Simulation summary

Task: estimate the AM05 result for Rh₃V (Pm-3m).
Answer: formation energy -0.4 eV atom⁻¹

Task: estimate the rVV10 result for SnAs2Se2Te2 (R3m).
Answer: formation energy -0.1 eV atom⁻¹

Task: estimate the HSE06+D3(BJ) result for ordered In₀.₅Ga₀.₅Te (R3m).
Answer: formation energy -0.4 eV atom⁻¹

Q: What does DFT-LDA give for Ga₃TlSr₂P₄ (Cm) (remark: doubtful: it includes the strain energy of another functional's geometry)?
A: The formation energy is -0.6 eV atom⁻¹.

Task: estimate the r2SCAN meta-GGA result for PdRuSc₂ (P4/mmm).
Answer: formation energy -0.9 eV atom⁻¹

Q: What does N12 give for Ti₂SiO (R3m)?
A: The formation energy is -1.5 eV atom⁻¹.

Task: estimate the LAK result for Ag3AuS2 (R-3m).
Answer: formation energy -0.3 eV atom⁻¹

Q: What does DFT-LDA give for Ga₂CdS₃Se (P1)?
A: The formation energy is -0.8 eV atom⁻¹.

Task: estimate the PET-MAD-S 1.6 (machine-learned potential) result for Rb2ZrClBr5 (I4mm).
Answer: formation energy -2.0 eV atom⁻¹

Task: estimate the rVV10 result for WZr3Se4Te4 (P3m1).
Answer: formation energy -0.7 eV atom⁻¹

Task: estimate the PET-OMat-S (machine-learned potential) result for HgMnSeTe (P3m1) (remark: not the ground state).
Answer: formation energy -0.2 eV atom⁻¹

Q: What does DFT-LDA give for Sc₆AsP₂Se₃ (C2/m)?
A: The formation energy is -1.7 eV atom⁻¹.

Task: estimate the DFT-LDA result for Cd₂HgBeS₄ (R3m).
Answer: formation energy -0.6 eV atom⁻¹

Task: estimate the SCAN result for Al₂GaZnIn (I4mm) (remark: doubtful: it includes the strain energy of another functional's geometry).
Answer: formation energy 0.0 eV atom⁻¹

Task: estimate the DFT-LDA result for Pt₂HfSr (P4/mmm).
Answer: formation energy -1.0 eV atom⁻¹

Q: What does GGA-PBEsol give for Sc₄ZnAs₄S (R3m)?
A: The formation energy is -0.8 eV atom⁻¹.

Task: estimate the OFR2 result for SrPtAs (P63/mmc) (remark: doubtful: it includes the strain energy of another functional's geometry).
Answer: formation energy -1.1 eV atom⁻¹

Q: What does GGA-PBEsol give for ScSrBaSbO₆ (F-43m)?
A: The formation energy is -2.8 eV atom⁻¹.

Q: What does r2SCAN meta-GGA give for C₅N₄ (R3c) (remark: doubtful: it includes the strain energy of another functional's geometry)?
A: The formation energy is 0.7 eV atom⁻¹.

Task: estimate the LAK result for Ag₃ScAs₂O₈ (C2/m) (remark: doubtful: it includes the strain energy of another functional's geometry).
Answer: formation energy -1.6 eV atom⁻¹

Q: What does GGA-PBEsol give for Sn₂In₂AuSb (R-3m)?
A: The formation energy is 0.0 eV atom⁻¹.

Q: What does HSE06 hybrid DFT give for Pt₂Ru₄MoTa (I4/mmm)?
A: The formation energy is -0.4 eV atom⁻¹.

Q: What does SevenNet-l3i5 (machine-learned potential) give for Ag₂RhZr (I4/mmm)?
A: The formation energy is -0.2 eV atom⁻¹.

Task: estimate the r2SCAN meta-GGA result for Al₄Ni₂IrPt (Pmm2).
Answer: formation energy -0.8 eV atom⁻¹

Task: estimate the GGA-PBEsol result for CsPbSb (P63mc).
Answer: formation energy -0.3 eV atom⁻¹

Q: What does HSE06 hybrid DFT give for InNaGeO₄ (I-4)?
A: The formation energy is -1.7 eV atom⁻¹.

Task: estimate the SCAN result for Al₄CuRh₅ (P4/mmm) (remark: doubtful: it includes the strain energy of another functional's geometry).
Answer: formation energy -1.1 eV atom⁻¹

Task: estimate the PET-OMAD-S (machine-learned potential) result for LiAlSe₂ (lithium aluminum selenide) (I4/mcm).
Answer: formation energy -1.0 eV atom⁻¹

Task: estimate the SevenNet-l3i5 (machine-learned potential) result for Bi₂Ga₂Cs₂O (C2/m).
Answer: formation energy -0.7 eV atom⁻¹

Task: estimate the r2SCAN meta-GGA result for Sn₃Cd (I4/mmm).
Answer: formation energy 0.2 eV atom⁻¹

Task: estimate the optB86b-vdW result for OsLaSi₃ (I4mm).
Answer: formation energy -0.7 eV atom⁻¹

Task: estimate the r2SCAN+D3(BJ) result for CdPb₂I₆ (P-31m).
Answer: formation energy -1.0 eV atom⁻¹